Within DFT-PBEsol, Ag1 I1 Ni1 P1 (space group R3m) is found to have an E_f of 0.05 eV/atom.

HfSSe (space group P-3m1) was studied in PBE+D3(BJ), where its E_f equals -1.51 eV/atom.